* orthorhombic MgNiGeO$_{4}$ [Imma, orthorhombic]: r2SCAN+U magnetic moment per atom 0.00 Bohr magnetons per atom